| crystal | space group | system | theory | remark | substitution energy [eV] |
|---|---|---|---|---|---|
| MgSc$_2$Co | P4/mmm | Hf substituting for Sc, 1 in 16 | r²SCAN+rVV10 | doubtful: it includes the strain energy of another functional's geometry | 0.33 |
| Y$_3$Mn$_2$Ni$_7$ | C2/m | Co substituting for Mn, 1 in 6 | PBEsol | - | -0.27 |
| ZnMn$_2$Te$_4$ | I4$_1$/amd | Cd substituting for Zn, 1 in 4 | r2SCAN | - | 0.09 |
| Pd13Al9 | P-3m1 | In substituting for Al (site 1 of 3), 1 in 18 | r²SCAN+rVV10 | doubtful: it includes the strain energy of another functional's geometry | 0.72 |
| α-Zn$_3$V$_2$O$_8$ | - | As substituting for O (4-fold site), 1 in 16 | PBEsol | - | 5.70 |
| M'-YTaO$_4$ | - | Sn substituting for Ta, 1 in 4 | r2SCAN | - | 7.32 |
| Mo$_2$S$_3$Se | R3m | I substituting for Se (site 1 of 2), 1 in 6 | SevenNet-l3i5 (machine-learned potential) | doubtful: it includes the strain energy of another functional's geometry | 1.21 |
| Nb4N5 | I4/m | S substituting for N (4-fold site), 1 in 20 | r²SCAN+D3(BJ) | - | 1.72 |
| Mg2NbRh4In | P4/mmm | Ni substituting for Rh, 1 in 16 | PET-OMat-S (machine-learned potential) | - | 0.94 |
| TiTaPtAl$_3$ | Amm2 | Ni substituting for Pt, 1 in 6 | r²SCAN+rVV10 | - | 1.23 |
| Zr10Si7 | P-31m | Sn substituting for Si (6-fold site), 1 in 21 | optB86b-vdW | doubtful: it includes the strain energy of another functional's geometry | 1.87 |
| Mo2SeTe3 | P2/m | I substituting for Se, 1 in 4 | r2SCAN | doubtful: it includes the strain energy of another functional's geometry | 1.52 |